[PBEsol+SOC] Au₃Ni(110) surface (No. 123), 4.1 Å slab: surface energy = 1.48 J/m²
[r²SCAN+SOC] Mo₄W₃Ta(010) surface (No. 71), 11.2 Å slab (remark: doubtful: it includes the strain energy of another functional's geometry): surface energy = 3.21 J/m²
[GAM] ZnNiIrSr(11-20) surface (No. 160), 4.2 Å slab (remark: doubtful: it includes the strain energy of another functional's geometry): surface energy = 0.96 J/m²
[HSE06] Al₄NiRh₂(11-20) surface (No. 166), 10.3 Å slab (remark: doubtful: it includes the strain energy of another functional's geometry): surface energy = 1.85 J/m²